Simulation summary

ωB97M-V/SMD//B3LYP-D4 gives the Si–N bond-breaking reaction between OH⁻ and a cluster mimicking silicon nitride (SiF3-NHSiH3) under aqueous conditions (2 further explicit waters, etchant at 1 mol/L, associative path) (remark: this method missed its lab check; ωB97M-V's Si-N barriers are far below those from measured etch rates) a contribution of the gas-phase electronic energy to Δ‡G at T = 25 °C of 89.5 kJ/mol, a continuum solvation contribution to the Gibbs energy of activation at 25 °C of -12.8 kJ/mol, a ZPE part of the Gibbs barrier (25 °C) of -12.8 kJ/mol, a ΔH‡_thermal (25 °C, excl. ZPE) of -1.7 kJ/mol and an entropy correction (-TΔS) to the Gibbs activation energy at 25 °C of 1.5 kJ/mol.
ωB97M-V/SMD//B3LYP-D4 predicts that the aqueous cleavage of the Ge-Si bond of Ge(SiH3)3-SiH3 (a cluster model of SiGe) by NH2O⁻ (3 further explicit waters, etchant at 1 mol/L, direct path with no adduct) (remark: this method missed its lab check; rough, as its top isn't a saddle; ωB97M-V's barriers for Ge and SiGe are far above those from measured etch rates) has a contribution of the gas-phase electronic energy to Δ‡G at T = 25 °C of 67.0 kJ/mol, a continuum solvation contribution to the Gibbs energy of activation at 25 °C of 21.1 kJ/mol, a ZPE part of the Gibbs barrier (25 °C) of 1.2 kJ/mol, a ΔH‡_thermal (25 °C, excl. ZPE) of 4.9 kJ/mol and an entropy correction (-TΔS) to the Gibbs activation energy at 25 °C of 43.0 kJ/mol.
ωB97M-V/SMD//B3LYP-D4 gives the aqueous cleavage of the Si-Cl bond of Si(SiH3)3-Cl (a cluster model of silicon after a halogen's etch) by HF2⁻ (1 further explicit water, etchant at 1 mol/L, associative path) (remark: this method missed its lab check; with so few waters the barrier may be far off) a contribution of the gas-phase electronic energy to Δ‡G at T = 25 °C of -123.4 kJ/mol, a continuum solvation contribution to the Gibbs energy of activation at 25 °C of 81.2 kJ/mol, a ZPE part of the Gibbs barrier (25 °C) of 8.4 kJ/mol, a ΔH‡_thermal (25 °C, excl. ZPE) of 1.6 kJ/mol and an entropy correction (-TΔS) to the Gibbs activation energy at 25 °C of 47.3 kJ/mol.
ωB97M-V/SMD//B3LYP-D4 gives HF2⁻-mediated Zr–O bond scission in the ZrO2 model cluster Zr(OH)F2-OZr(OH)3 in water (3 further explicit waters, etchant at 1 mol/L, a path on which the metal first binds the new group) (remark: this method missed its lab check; the metal has fewer neighbors than in many solids, so may react far more easily than its film; the metal may hold too few waters; ωB97M-V's barriers on metals are below measured ones; forms with a further bridge, which can be much lower, were left out) a contribution of the gas-phase electronic energy to Δ‡G at T = 25 °C of 48.6 kJ/mol, a continuum solvation contribution to the Gibbs energy of activation at 25 °C of -0.2 kJ/mol, a ZPE part of the Gibbs barrier (25 °C) of -4.0 kJ/mol, a ΔH‡_thermal (25 °C, excl. ZPE) of -1.2 kJ/mol and an entropy correction (-TΔS) to the Gibbs activation energy at 25 °C of 2.5 kJ/mol.
ωB97M-V/SMD//B3LYP-D4 predicts that the aqueous oxidation of the Si-Sb bond of Si(OH)3-SbH2 (a cluster model of antimony-doped silicon) by HO2⁻ (3 further explicit waters, etchant at 1 mol/L, multistep oxidation) (remark: this method missed its lab check) has a contribution of the gas-phase electronic energy to Δ‡G at T = 25 °C of 23.3 kJ/mol, a continuum solvation contribution to the Gibbs energy of activation at 25 °C of 5.0 kJ/mol, a ZPE part of the Gibbs barrier (25 °C) of 2.5 kJ/mol, a ΔH‡_thermal (25 °C, excl. ZPE) of -3.9 kJ/mol and an entropy correction (-TΔS) to the Gibbs activation energy at 25 °C of 9.3 kJ/mol.
ωB97M-V/SMD//B3LYP-D4 gives aqueous Si–N bond breaking in Si(NH2)3–N(SiH3)2 (model cluster for silicon nitride) by H2O2 without breaking H2O2's O–O bond (3 further explicit waters, etchant at 1 mol/L, associative path) (remark: this method missed its lab check; probably overstates the barrier, as another protonated group would leave first; rough, as its top isn't a saddle; ωB97M-V's Si-N barriers are far below those from measured etch rates) a contribution of the gas-phase electronic energy to Δ‡G at T = 25 °C of 72.9 kJ/mol, a continuum solvation contribution to the Gibbs energy of activation at 25 °C of 15.4 kJ/mol, a ZPE part of the Gibbs barrier (25 °C) of -7.8 kJ/mol, a ΔH‡_thermal (25 °C, excl. ZPE) of 0.4 kJ/mol and an entropy correction (-TΔS) to the Gibbs activation energy at 25 °C of -1.9 kJ/mol.
ωB97M-V/SMD//B3LYP-D4 gives aqueous-phase W–O bond scission in the WO3 cluster model WO2(OH)-OWO2OH by HO2⁻ without O–O cleavage in the anion (3 further explicit waters, etchant at 1 mol/L, a path on which the metal first binds the new group) (remark: this method missed its lab check; the metal has fewer neighbors than in many solids, so may react far more easily than its film; the metal may hold too few waters; ωB97M-V's barriers on metals are below measured ones; forms with a further bridge, which can be much lower, were left out) a contribution of the gas-phase electronic energy to Δ‡G at T = 25 °C of 5.1 kJ/mol, a continuum solvation contribution to the Gibbs energy of activation at 25 °C of 51.3 kJ/mol, a ZPE part of the Gibbs barrier (25 °C) of -9.0 kJ/mol, a ΔH‡_thermal (25 °C, excl. ZPE) of -1.2 kJ/mol and an entropy correction (-TΔS) to the Gibbs activation energy at 25 °C of 0.8 kJ/mol.
ωB97M-V/SMD//B3LYP-D4 gives the In-N bond cleavage of In(OH)2(H2O)-NHIn(OH)2(H2O) by aqueous H2O2 on a path conserving the O-O bond of H2O2, with In(OH)2(H2O)-NHIn(OH)2(H2O) a cluster model of InN (3 further explicit waters, etchant at 1 mol/L, a path on which the metal first binds the new group) (remark: this method missed its lab check; the metal has fewer neighbors than in many solids, so may react far more easily than its film; the metal may hold too few waters; ωB97M-V's barriers on metals are below measured ones; forms with a further bridge, which can be much lower, were left out) a contribution of the gas-phase electronic energy to Δ‡G at T = 25 °C of 41.9 kJ/mol, a continuum solvation contribution to the Gibbs energy of activation at 25 °C of 15.4 kJ/mol, a ZPE part of the Gibbs barrier (25 °C) of 0.3 kJ/mol, a ΔH‡_thermal (25 °C, excl. ZPE) of -2.4 kJ/mol and an entropy correction (-TΔS) to the Gibbs activation energy at 25 °C of 4.5 kJ/mol.
ωB97M-V/SMD//B3LYP-D4 predicts that Ge–H bond oxidation in Ge(GeH3)(OH)2-H (germanium cluster model) by aqueous H2O2 (3 further explicit waters, etchant at 1 mol/L, multistep oxidation) (remark: this method missed its lab check; ωB97M-V's barriers for Ge and SiGe are far above those from measured etch rates) has a contribution of the gas-phase electronic energy to Δ‡G at T = 25 °C of 22.4 kJ/mol, a continuum solvation contribution to the Gibbs energy of activation at 25 °C of 68.7 kJ/mol, a ZPE part of the Gibbs barrier (25 °C) of 0.9 kJ/mol, a ΔH‡_thermal (25 °C, excl. ZPE) of -1.8 kJ/mol and an entropy correction (-TΔS) to the Gibbs activation energy at 25 °C of 55.8 kJ/mol.
ωB97M-V/SMD//B3LYP-D4 predicts that OH⁻-mediated In–As bond scission in the InAs model cluster In(OH)2(H2O)-AsH2 in water (1 further explicit water, etchant at 1 mol/L, hydrolysis) (remark: this method missed its lab check; the metal has fewer neighbors than in many solids, so may react far more easily than its film; the metal may hold too few waters; with so few waters the barrier may be far off; ωB97M-V's barriers on metals are below measured ones) has a contribution of the gas-phase electronic energy to Δ‡G at T = 25 °C of 144.8 kJ/mol, a continuum solvation contribution to the Gibbs energy of activation at 25 °C of -10.2 kJ/mol, a ZPE part of the Gibbs barrier (25 °C) of -22.1 kJ/mol, a ΔH‡_thermal (25 °C, excl. ZPE) of 3.3 kJ/mol and an entropy correction (-TΔS) to the Gibbs activation energy at 25 °C of -8.4 kJ/mol.
ωB97M-V/SMD//B3LYP-D4 predicts that the aqueous cleavage of the Si-Si bond of SiH(SiH3)(OH)-SiH3 (a cluster model of silicon) by NH2O⁻ (3 further explicit waters, etchant at 1 mol/L, associative path) (remark: this method missed its lab check) has a contribution of the gas-phase electronic energy to Δ‡G at T = 25 °C of 12.6 kJ/mol, a continuum solvation contribution to the Gibbs energy of activation at 25 °C of 16.7 kJ/mol, a ZPE part of the Gibbs barrier (25 °C) of -4.1 kJ/mol, a ΔH‡_thermal (25 °C, excl. ZPE) of -0.8 kJ/mol and an entropy correction (-TΔS) to the Gibbs activation energy at 25 °C of 3.5 kJ/mol.
ωB97M-V/SMD//B3LYP-D4 predicts that aqueous-phase Si–Si bond scission in the SiH(SiH3)F-SiH3 cluster model of Si through acid hydrolysis by H3O⁺ (3 further explicit waters, etchant at 1 mol/L, associative path) (remark: this method missed its lab check; probably too high, as the hydronium must stay beside the bond) has a contribution of the gas-phase electronic energy to Δ‡G at T = 25 °C of 213.7 kJ/mol, a continuum solvation contribution to the Gibbs energy of activation at 25 °C of -126.3 kJ/mol, a ZPE part of the Gibbs barrier (25 °C) of 9.8 kJ/mol, a ΔH‡_thermal (25 °C, excl. ZPE) of -6.8 kJ/mol and an entropy correction (-TΔS) to the Gibbs activation energy at 25 °C of 67.3 kJ/mol.
ωB97M-V/SMD//B3LYP-D4 gives the aqueous oxidation of the Ge-Ge bond of Ge(OH)3-GeH3 (a cluster model of germanium) by peracetic acid with HF (3 further explicit waters, etchant at 1 mol/L, its parts already together, multistep oxidation) (remark: this method missed its lab check; ωB97M-V's barriers for Ge and SiGe are far above those from measured etch rates) a contribution of the gas-phase electronic energy to Δ‡G at T = 25 °C of 21.5 kJ/mol, a continuum solvation contribution to the Gibbs energy of activation at 25 °C of 5.1 kJ/mol, a ZPE part of the Gibbs barrier (25 °C) of 10.7 kJ/mol, a ΔH‡_thermal (25 °C, excl. ZPE) of -1.0 kJ/mol and an entropy correction (-TΔS) to the Gibbs activation energy at 25 °C of 59.3 kJ/mol.
ωB97M-V/SMD//B3LYP-D4 gives the aqueous cleavage of the Sn-O bond of Sn(CH3)(OH)2-OSn(OH)2CH3 (a cluster model of a tin-oxo resist) by water (helped by NH3) (3 further explicit waters, etchant at 1 mol/L, hydrolysis) (remark: this method missed its lab check; the metal has fewer neighbors than in many solids, so may react far more easily than its film; the metal may hold too few waters; ωB97M-V's barriers on metals are below measured ones; forms with a further bridge, which can be much lower, were left out) a contribution of the gas-phase electronic energy to Δ‡G at T = 25 °C of 31.0 kJ/mol, a continuum solvation contribution to the Gibbs energy of activation at 25 °C of 5.6 kJ/mol, a ZPE part of the Gibbs barrier (25 °C) of -4.8 kJ/mol, a ΔH‡_thermal (25 °C, excl. ZPE) of -1.7 kJ/mol and an entropy correction (-TΔS) to the Gibbs activation energy at 25 °C of 3.3 kJ/mol.
ωB97M-V/SMD//B3LYP-D4 predicts that OH⁻-mediated In–P bond scission in the InP model cluster In(OH)2(H2O)-PH2 in water (no further explicit waters, etchant at 1 mol/L, hydrolysis) (remark: this method missed its lab check; the metal has fewer neighbors than in many solids, so may react far more easily than its film; the metal may hold too few waters; with so few waters the barrier may be far off; ωB97M-V's barriers on metals are below measured ones) has a contribution of the gas-phase electronic energy to Δ‡G at T = 25 °C of 103.1 kJ/mol, a continuum solvation contribution to the Gibbs energy of activation at 25 °C of 8.1 kJ/mol, a ZPE part of the Gibbs barrier (25 °C) of -6.8 kJ/mol, a ΔH‡_thermal (25 °C, excl. ZPE) of -0.7 kJ/mol and an entropy correction (-TΔS) to the Gibbs activation energy at 25 °C of 1.1 kJ/mol.
ωB97M-V/SMD//B3LYP-D4 predicts that the oxidation of the Si-Si bond in the SiF3-SiF3 cluster (a model for silicon) by H2O2 in aqueous medium (3 further explicit waters, etchant at 1 mol/L, multistep oxidation) (remark: this method missed its lab check) has a contribution of the gas-phase electronic energy to Δ‡G at T = 25 °C of -3.8 kJ/mol, a continuum solvation contribution to the Gibbs energy of activation at 25 °C of 23.5 kJ/mol, a ZPE part of the Gibbs barrier (25 °C) of -1.0 kJ/mol, a ΔH‡_thermal (25 °C, excl. ZPE) of -2.3 kJ/mol and an entropy correction (-TΔS) to the Gibbs activation energy at 25 °C of 10.1 kJ/mol.